Calculations on chalcopyrite silver indium selenide (I-42d) (temperature: 300) with DFT-r2SCAN yield a lattice thermal conductivity along c at 300 K by the Boltzmann equation in r2SCAN of 0.84 W/(m K). Experiment gives it a thermal conductivity of 3 W/(m K) (298 K).

Calculations on CdZn2Te3 (Imm2) (temperature: 300) with DFT-r2SCAN yield a lattice thermal conductivity along c at 300 K by the Boltzmann equation in r2SCAN of 6.80 W/(m K).

Calculations on orthorhombic InAsO3 (Pnma) (temperature: 300) with DFT-r2SCAN yield a lattice thermal conductivity along c at 300 K by the Boltzmann equation in r2SCAN of 8.60 W/(m K) and a rise in the lattice thermal conductivity in r2SCAN at 300 K with one isotope of each element of 0.28 %.

Calculations on AgCuZnSiTe4 (I-4) (temperature: 300) with DFT-r2SCAN yield a lattice thermal conductivity along c at 300 K by the Boltzmann equation in r2SCAN of 2.91 W/(m K).

With DFT-r2SCAN, we obtain for Mg2CdZn2Se5 (C2) (temperature: 300) a lattice thermal conductivity along c at 300 K by the Boltzmann equation in r2SCAN of 6.98 W/(m K).

Calculations on tetragonal Al2GeSe (P-4m2) (temperature: 300) with DFT-r2SCAN yield a lattice thermal conductivity along c at 300 K by the Boltzmann equation in r2SCAN of 21.35 W/(m K).

Calculations on orthorhombic AgMg2GaSe4 (Pmn2_1) (temperature: 300) with r2SCAN+rVV10 yield a lattice thermal conductivity along c at 300 K by the Boltzmann equation in r2SCAN of 1.99 W/(m K).

With DFT-r2SCAN, we obtain for Cd2SeS (R3m) (temperature: 300) a lattice thermal conductivity along c at 300 K by the Boltzmann equation in r2SCAN of 7.64 W/(m K).

Calculations on Cd3Te2Se (Cc) (temperature: 300) with r2SCAN+rVV10 yield a lattice thermal conductivity along c at 300 K by the Boltzmann equation in r2SCAN of 3.60 W/(m K).

Calculations on cubic zinc selenide (temperature: 300) with DFT-r2SCAN yield a lattice thermal conductivity along c at 300 K by the Boltzmann equation in r2SCAN of 19.66 W/(m K) and a rise in the lattice thermal conductivity in r2SCAN at 300 K with one isotope of each element of 6.15 %. In the lab, ZnSe (F-43m) shows a thermal conductivity of 0.19 W/(cm K) (300 K, lattice part).

Calculations on orthorhombic aluminum arsenite (Pnma) (temperature: 300) with DFT-r2SCAN yield a lattice thermal conductivity along c at 300 K by the Boltzmann equation in r2SCAN of 4.99 W/(m K).

With r2SCAN+rVV10, we obtain for orthorhombic Mg2HgTe3 (Imm2) (temperature: 300) a lattice thermal conductivity along c at 300 K by the Boltzmann equation in r2SCAN of 1.58 W/(m K).

Calculations on trigonal Y2HgO4 (P-3m1) (temperature: 300) with DFT-r2SCAN yield a lattice thermal conductivity along c at 300 K by the Boltzmann equation in r2SCAN of 5.87 W/(m K).

Calculations on andalusite (Al2SiO5) (temperature: 300, grain: 1) with r2SCAN+rVV10 yield a lattice thermal conductivity along c at 300 K by the Boltzmann equation in r2SCAN of 16.51 W/(m K). When Al2SiO5 (Pnnm) is measured, the thermal conductivity is 7.57 W/(m K) (andalusite, 298 K, natural).

Calculations on β-GaAlO3 (temperature: 300) with DFT-r2SCAN yield a lattice thermal conductivity along c at 300 K by the Boltzmann equation in r2SCAN of 23.05 W/(m K).

Calculations on rhombohedral Pb3SnTe4 (R-3m) (temperature: 300) with r2SCAN+rVV10 yield a lattice thermal conductivity along c at 300 K by the Boltzmann equation in r2SCAN of 1.04 W/(m K).

With DFT-r2SCAN, we obtain for orthorhombic MgGa2GeN4 (Pmn2_1) (temperature: 300, grain: 20) a lattice thermal conductivity along c at 300 K by the Boltzmann equation in r2SCAN of 97.11 W/(m K).

Calculations on monoclinic Ba2S3 (P2_1/c) (temperature: 300, grain: 20) with DFT-r2SCAN yield a lattice thermal conductivity along c at 300 K by the Boltzmann equation in r2SCAN of 0.79 W/(m K).

Calculations on zinc-blende cadmium telluride (F-43m) (temperature: 300) with r2SCAN+rVV10 yield a lattice thermal conductivity along c at 300 K by the Boltzmann equation in r2SCAN of 5.41 W/(m K) and a rise in the lattice thermal conductivity in r2SCAN with dispersion forces at 300 K with one isotope of each element of 2.27 %. In the lab, it shows a thermal conductivity of 6.28 W/(m K) (lattice part).

Calculations on monoclinic Na3Zn2SbO6 (C2/m) (temperature: 300) with DFT-r2SCAN yield a lattice thermal conductivity along c at 300 K by the Boltzmann equation in r2SCAN of 4.24 W/(m K).

Calculations on monoclinic Sc2SnTe4 (C2/m) (temperature: 300, grain: 50) with DFT-r2SCAN yield a lattice thermal conductivity along c at 300 K by the Boltzmann equation in r2SCAN of 1.49 W/(m K) and a share of the lattice thermal conductivity in r2SCAN at 300 K that is left in grains of 50 nm of 67.3 %.

With DFT-r2SCAN, we obtain for chalcopyrite zinc germanium arsenide (temperature: 300) a lattice thermal conductivity along c at 300 K by the Boltzmann equation in r2SCAN of 20.08 W/(m K). In experiments on ZnGeAs2 (I-42d), the thermal conductivity is 11.3 W/(m K) (298 K).

Calculations on orthorhombic YInS3 (Pnma) (temperature: 300) with DFT-r2SCAN yield a lattice thermal conductivity along c at 300 K by the Boltzmann equation in r2SCAN of 1.15 W/(m K).

Calculations on MgZn4Se5 (I-4) (temperature: 300, grain: 20) with DFT-r2SCAN yield a lattice thermal conductivity along c at 300 K by the Boltzmann equation in r2SCAN of 12.21 W/(m K).

With r2SCAN+rVV10, we obtain for trigonal HfH2S (P-3m1) (temperature: 300) a lattice thermal conductivity along c at 300 K by the Boltzmann equation in r2SCAN of 4.55 W/(m K).

Calculations on tetragonal TiGeO4 (I4_1md) (temperature: 300, grain: 20) with DFT-r2SCAN yield a lattice thermal conductivity along c at 300 K by the Boltzmann equation in r2SCAN of 6.86 W/(m K).

With DFT-r2SCAN, we obtain for monoclinic Lu2UO6 (P2/c) (temperature: 300) a lattice thermal conductivity along c at 300 K by the Boltzmann equation in r2SCAN of 3.68 W/(m K).

Calculations on CdAlSbTe (Pmn21) (temperature: 300) with DFT-r2SCAN yield a lattice thermal conductivity along c at 300 K by the Boltzmann equation in r2SCAN of 5.44 W/(m K).

With DFT-r2SCAN, we obtain for trigonal SrMg2P2 (P-3m1) a lattice thermal conductivity along c at 300 K by the Boltzmann equation in r2SCAN of 6.36 W/(m K).

With DFT-r2SCAN, we obtain for monoclinic Ag2MgGeO4 (Pc) (temperature: 300) a lattice thermal conductivity along c at 300 K by the Boltzmann equation in r2SCAN of 0.82 W/(m K).

With DFT-r2SCAN, we obtain for monoclinic Na2ZnGeO4 (P2/m) (temperature: 300, grain: 20) a lattice thermal conductivity along c at 300 K by the Boltzmann equation in r2SCAN of 4.93 W/(m K).

Calculations on Hg2BeTe3 (Cc) (temperature: 300) with DFT-r2SCAN yield a lattice thermal conductivity along c at 300 K by the Boltzmann equation in r2SCAN of 0.84 W/(m K).